Within PBEsol, SrZn₂F₆ (11-20) (#162) (5.3 Å film) is found to have an E_surf of 0.44 J/m².
Ca₃ZnAl₃Ge₂ (10-10) (#189) (12.1 Å film) was studied in HISS (remark: doubtful: it includes the strain energy of another functional's geometry), where its E_surf equals 0.91 J/m².
Within HSE12s, ZrCo₂Al (110) (#225) (6.4 Å film) (remark: doubtful: it includes the strain energy of another functional's geometry) is found to have an E_surf of 2.04 J/m².
Within MACE-MPA-0 (machine-learned potential), FePd₄ (110) (#87) (12.9 Å film) is found to have an E_surf of 1.73 J/m².
Within r²SCAN, MgScZr₂ (110) (#99) (8.9 Å film) is found to have an E_surf of 1.38 J/m².
Pb₂CdSnTe₄ (110) (#99) (9.5 Å film) was studied in PET-OMAD-S (machine-learned potential), where its E_surf equals 0.23 J/m².
K₄NaAt₅ (11-20) (#166) (7.5 Å film) was studied in r2SCAN+rVV10, where its E_surf equals 0.26 J/m².
The (110) surface of Zr3Fe2Ir (P4/mmm) (4.5 Å film) was studied in HSE06 (remark: doubtful: it includes the strain energy of another functional's geometry), where its E_surf equals 1.51 J/m².
Within EAM (force field), FeCoAl₂ (110) (#225) (8.0 Å film) is found to have an E_surf of 1.20 J/m².
Within r²SCAN, InAl₂NAs₂ (11-20) (#156) (3.9 Å film) is found to have an E_surf of 0.58 J/m².
Within LDA, rhombohedral sodium azide (10-10) (8.4 Å film) (remark: doubtful: it includes the strain energy of another functional's geometry) is found to have an E_surf of 0.46 J/m².
TiRuFeAl (110) (#216) (6.3 Å film) was studied in PBEsol, where its E_surf equals 2.62 J/m².